DFT results

[r²SCAN+rVV10] SiH2(NHtBu)2 adsorbed on Si(111), with one H on each top Si atom, molecular adsorbate, areal density 0.65 nm⁻²: minimum nonbonded Si(ads)···H(surf) distance = 2.81 Å
[r²SCAN+rVV10] Si2H6 on 4H-polytype SiC(0001) whose top Si atoms each carry one H, molecular adsorbate, areal density 1.02 nm⁻²: minimum nonbonded Si(ads)···H(surf) distance = 3.19 Å, maximum change in Si–Si bond length upon adsorption = 0.002 Å, largest adsorption-induced change in Si-H bond length = -0.001 Å
[r²SCAN+rVV10] SiH3(NiPr2) on Si0.5Ge0.5(100)-(2×1):H, one H on every dimer atom, molecular adsorbate, areal density 0.82 nm⁻² (remark: one random arrangement of the alloy): minimum nonbonded Si(ads)···H(surf) distance = 2.80 Å, largest adsorption-induced change in Si-H bond length = -0.010 Å
[r²SCAN+rVV10] SiH4 adsorbed on Ge(100)-(2×1), with one SH and one H on each dimer, and every SH on the same side of the row, coverage 0.78 per nm², intact: minimum nonbonded Si(ads)···H(surf) distance = 2.88 Å, largest adsorption-induced change in Si-H bond length = 0.003 Å